Simulation summary

DD-PBE0 on HSE06 geometries run on α-Al2O3, N dopant on an O site next to a Zn dopant on an Al site, charge +1, spin 1/2, about C1 symmetry, nucleus: Al with 5 O at 1.86 to 1.96 Å and 1 N at 2.03 Å, 2.03 Å from the atom with the most spin (remark: this charge is never the stable one) finished: quadrupole coupling eQVzz/h of ²⁷Al = 3.57 MHz, net spin on the atom (in its Voronoi cell) = -0.004 electrons
DD-PBE0 on HSE06 geometries run on AlN, Mg dopant on an Al site next to a Mg dopant on an Al site, charge +1, spin 3/2, about C1 symmetry, nucleus: Al with 4 N at 1.87 to 1.90 Å, 3.75 Å from the atom with the most spin finished: quadrupole coupling eQVzz/h of ²⁷Al = 4.76 MHz, net spin on the atom (in its Voronoi cell) = -0.004 electrons